First-principles data

We ran r²SCAN+rVV10 on the reaction Zr-O-H* + Ti(OMe)4 → Zr-O-Ti(OMe)3* + MeOH (next cycle's ligand exchange; following O-H* + ZrCl4 → O-ZrCl3* + HCl and then O-ZrCl3* + H2O → O-ZrCl2(OH)* + HCl and then O-ZrCl2(OH)* + H2O → O-ZrCl(OH)2* + HCl and then O-ZrCl(OH)2* + H2O → O-Zr(OH)3* + HCl; the grafted Zr is bonded to one O and one OH of the surface) on low-cristobalite SiO$_2$(101) carrying 4.9 single (Q³) SiOH groups per 100 Å² (1.63 nm² cell) and found that its TS bond length of the new H-O bond is 1.20 Å, its TS bond length of the new Ti-O bond is 1.99 Å, its saddle-point distance R(O···H) of the bond broken in the reaction is 1.22 Å, its saddle-point distance R(Ti···O) of the bond broken in the reaction is 2.02 Å and its saddle-point imaginary-mode frequency (lower bound) is 1047 1/cm.